- LaSnPd2 (space group P4/mmm): PET-MAD-S 1.6 (machine-learned potential) enthalpy of formation -0.70 eV atom⁻¹
- GaAlPBi (space group Pmm2): PET-MAD-S 1.6 (machine-learned potential) enthalpy of formation -0.20 eV atom⁻¹
- hexagonal yttrium orthoaluminate: PW91 (remark: doubtful: it includes the strain energy of another functional's geometry) enthalpy of formation -3.29 eV atom⁻¹ [experiment: YAlO3 (perovskite, Pnma): formation enthalpy = -1813.4 kJ/mol, or -3.7589 eV/atom (298 K)]
- ScTaBO (space group P-6m2): DFT-PBEsol enthalpy of formation -1.27 eV atom⁻¹